Calculated properties

Crystal	Symmetry	Functional	Remark	Energy relative to the I4/mmm structure [meV/atom]
orthorhombic niobium oxide (Nb2O5)	Pmmn, #59	MACE-MPA-0+D3(BJ) (machine-learned potential)	-	-186.3
alpha-cristobalite SiO2	-	LAK	doubtful: it includes the strain energy of another functional's geometry	-19.65
BaS2	Cmmm	PBE+D3	doubtful: it includes the strain energy of another functional's geometry	-4.25
orthorhombic tantalum oxide (Ta2O5)	Pmmn, #59	optB88-vdW	-	-192.0
orthorhombic Cu	Cmcm, #63	r²SCAN	doubtful: it includes the strain energy of another functional's geometry	113.9